First-principles data

At the LDA level, PtPdNi2Si4 in Pm (-1% biaxial strain in the (010) plane) shows a first-shell Pd bond distance (max.) of 2.826 Å and a strain component in the direction normal to (010) of 1.344 %.
At the LDA level, Pd1 Ru1 Zn2 in Pmm2 (+1% biaxial strain parallel to (010)) shows a first-shell Pd bond distance (max.) of 2.803 Å and a strain component in the direction normal to (010) of -0.906 %.